DFT results

perovskite-type HoRh$_3$B by DFT-r2SCAN -> plasma energy 3.59 eV, square root of the mean-square Fermi velocity 3.39 ×10⁵ m/s, product of resistivity and mean free path 14.6 ×10⁻¹⁶ Ω m², current spin polarization -28 %
rhombohedral In$_6$Al$_7$ in R$\bar{3}$m by DFT-r2SCAN -> Al–Al nearest-neighbor distance 2.79 angstrom, minimum In–Al interatomic distance 3.03 angstrom
trigonal RbTlMnBr$_6$ in P$\bar{3}$1c by r2SCAN+U+rVV10 -> calculated electronic band gap 0.49 eV
orthorhombic KCeTeBr$_2$ in Cmcm by r2SCAN+rVV10 -> calculated E$_g$ (direct) 0.44 eV, calculated E$_g$^SOC 0.36 eV
monoclinic Cs$_2$RbSbBr$_6$ in P2$_1$/c by r2SCAN+rVV10 -> average volume per atom 40.3 A^3/atom
orthorhombic La$_2$Ni$_2$Rh in Immm by DFT-r2SCAN -> average volume per atom 19.6 A^3/atom
trigonal MnRhIrO$_6$ in P$\bar{3}$1c by r2SCAN+U -> product of resistivity and electron mean free path along the least favourable axis 35.4 ×10⁻¹⁶ Ω m², current spin polarization 100 %
tetragonal CaLaAu$_4$ in I$\bar{4}$m2 by DFT-r2SCAN -> calcium electric field gradient (V$_{zz}$) 1.94 ×10²¹ V/m², Ca-site field-gradient asymmetry parameter 0.00, magnitude of the Ca quadrupole coupling constant 1.92 MHz, highest Ca NQR frequency 0.411 MHz, lanthanum electric field gradient (V$_{zz}$) 4.03 ×10²¹ V/m², La-site field-gradient asymmetry parameter 0.00
Ra2NF in R-3m by r2SCAN+rVV10 -> electron effective mass in the ab plane 0.54 m_0, m$_e$* along c 0.53 m_0
tetragonal Ba$_2$Ag$_3$BiSb$_4$ in P$\bar{4}$m2 by r2SCAN+rVV10 -> average volume per atom 29.4 A^3/atom
Sr2AgAu4Ge3 in P-4m2 by DFT-r2SCAN -> Re ε$_r$ at 633 nm wavelength 0.21, imaginary part of the relative permittivity at 633 nm 20
monoclinic Rb$_2$Zn$_2$Si$_8$O$_{19}$ in C2 by DFT-r2SCAN -> average volume per atom 13.8 A^3/atom
monoclinic ordered RuTe$_{0.5}$Se$_{1.5}$ in Pm by r2SCAN+rVV10 -> Se 4p orbital occupancy per atom 4.2, occupied Se 4p band center relative to the Fermi level -4.39 eV
hexagonal MnFe$_6$Ge in P$\bar{6}$m2 by DFT-r2SCAN -> spontaneous magnetization 1.24 T, spin polarisation at the Fermi level -7 %
K2CeReO6 in P4mm by DFT-HSE06 -> largest unsigned sphere-projected magnetic moment among rhenium sites 0.31 μB
monoclinic C$_6$H$_8$FeN$_8$O$_2$S$_2$ in C2/c by r2SCAN+rVV10 -> magnetic moment per atom 0.15 μ_B/atom